Computed values

compound  space group  case  functional  remark  formation energy E$_{f}$ [eV]
BiGaSb$_{2}$Te$_{6}$  Cm  neutral tellurium-site vacancy (VTe) (site 4 of 6), 30-atom cell, from the pure elements  HSE06 hybrid DFT  doubtful: it includes the strain energy of another functional's geometry  1.0
ordered In$_{0.5}$Al$_{0.5}$As$_{0.5}$Sb$_{0.5}$  P3m1  neutral antisite aluminum on the arsenic sublattice (AlAs), 36-atom cell, from the pure elements  HSE06 hybrid DFT  doubtful: it includes the strain energy of another functional's geometry  3.1
AgAuS$_{2}$  P2$_{1}$/c  neutral gold-site vacancy (VAu), 32-atom cell, from the pure elements  DFT (PBEsol)  -  1.8
PtTa  Pmma  neutral antisite platinum on the tantalum sublattice (PtTa) (site 1 of 2), 24-atom cell, Ta-rich  r2SCAN+SOC  doubtful: it includes the strain energy of another functional's geometry  1.9
MnFeAl2  Cmcm  neutral Mn vacancy, 32-atom cell, from the pure elements  r2SCAN meta-GGA  doubtful  -0.8
S$_{4}$Se$_{2}$Zr$_{3}$  P$\bar{3}$m1  neutral zirconium-site vacancy (VZr) (next to 6 S), 36-atom cell, from the pure elements  PET-OMat-S+D3(BJ) (machine-learned potential)  -  9.2
ordered Ga$_{0.2}$Al$_{0.8}$P$_{0.2}$Sb$_{0.8}$  Cm  neutral aluminum-site vacancy (VAl) (next to 4 Sb), 30-atom cell, from the pure elements  DFT-LDA  doubtful: it includes the strain energy of another functional's geometry  2.6
Au$_{2}$Nb$_{2}$Rh  Immm  neutral antisite niobium on the gold sublattice (NbAu), 35-atom cell, from the pure elements  r2SCAN meta-GGA  -  0.5
BNi$_{6}$Sn$_{2}$  Fm$\bar{3}$m  neutral antisite boron on the nickel sublattice (BNi), 36-atom cell, from the pure elements  PET-OMat-S (machine-learned potential)  -  1.4
double perovskite AlCa$_{2}$NbO$_{6}$  -  neutral niobium-site vacancy (VNb), 40-atom cell, from the pure elements  MACE-MPA-0+D3(BJ) (machine-learned potential)  -  16.1
AuHf$_{4}$Zn$_{3}$  Pmm2  neutral antisite hafnium on the zinc sublattice (HfZn) (site 1 of 3), 32-atom cell, from the pure elements  r2SCAN meta-GGA  -  1.5
Ge5Si3C6  P1  neutral Ge interstitial, 28-atom cell, from the pure elements  PBEsol+D3(BJ)  doubtful: it includes the strain energy of another functional's geometry  3.5